triclinic K$_{4}$Li$_{3}$AgTi$_{2}$S$_{8}$ (P1) by r²SCAN -> average volume per atom 24.5 Å^3/atom
tetragonal TaNi$_{6}$In (P4/mmm), neutral antisite In on the Ta sublattice, pure-element reservoirs, 32-atom supercell by GGA-PBEsol -> formation enthalpy 1.59 eV